Simulation summary

Crystal; Symmetry; Case; Functional; Remark; Result
cubic NaAg3HfS4; P-43m, no. 215; Na-site Hg (HgNa), 1 in 4; r2SCAN0; -; "calculated energy gap between occupied and unoccupied states 1.827 eV; net magnetic moment of the simulation cell (spin only) 1 Bohr magnetons; maximum spin magnetic moment on a single atom 0.410 Bohr magnetons"
monoclinic Sc2AlNbO7; Cm, no. 8; neutral missing O atom (VO) (site 4 of 5), 33-atom cell; GW (G₀W₀@r2SCAN); -; calculated energy gap between occupied and unoccupied states 3.612 eV
pyrochlore lutetium stannate; -; Lu-site Ti (TiLu), 1 in 8; HSE03; -; "calculated energy gap between occupied and unoccupied states 2.183 eV; net magnetic moment of the simulation cell (spin only) 1 Bohr magnetons; maximum spin magnetic moment on a single atom 0.783 Bohr magnetons"
tetragonal InGa2AlSb4; I-4, no. 82; neutral Sb-on-Al antisite defect (SbAl), 32-atom cell; optPBE-vdW; -; calculated energy gap between occupied and unoccupied states 0.000 eV
Rb3CoH6; Fm-3m; neutral Rb vacancy (12-fold site), 40-atom cell; hybrid DFT (HSE06); -; "calculated energy gap between occupied and unoccupied states 2.043 eV; net magnetic moment of the simulation cell (spin only) 1 Bohr magnetons; maximum spin magnetic moment on a single atom 0.294 Bohr magnetons"
monoclinic Ge8SnSe7; Pm, no. 6; middle pair; SCAN+rVV10; -; calculated energy gap between occupied and unoccupied states 0.000 eV
monoclinic Sb4Te3; C2/m, no. 12; Sb-site As (AsSb) (site 4 of 4), 1 in 24; r2SCAN+D3(BJ); -; calculated energy gap between occupied and unoccupied states 0.000 eV
stannite Cu2ZnSiTe4; I-42m; C substituting for Si, 1 in 5; hybrid DFT (HSE06); -; calculated energy gap between occupied and unoccupied states 0.880 eV
pilsenite (Bi4Te3); R-3m, no. 166; Bi-site Au (AuBi) (6-fold site), 1 in 16; hybrid DFT (HSE06); -; calculated energy gap between occupied and unoccupied states 0.000 eV
rhombohedral WMoSSe3; R3m, no. 160; S-site F (FS), 1 in 4; PBE0; doubtful: the step to a band edge, which was taken from another method's bands, may not hold here; calculated energy gap between occupied and unoccupied states 0.000 eV
tetragonal Hg4ZnSeTe4; I-4, no. 82; Hg-site Cd (CdHg), 1 in 12; DFT-PBEsol; -; calculated energy gap between occupied and unoccupied states 0.000 eV
orthorhombic FrRbSb3; Fmmm, no. 69; Sb-site P (PSb) (site 1 of 2), 1 in 18; SG4; doubtful: it relaxed to a cell whose proportions differ from the given one's by over 8%; calculated energy gap between occupied and unoccupied states 0.000 eV